formula & symmetry & functional & V/N [Å3/atom] \\
\hline
BeN₄H₁₂Cl₂ & Pna2₁, No. 33 & r²SCAN+rVV10 & 9 \\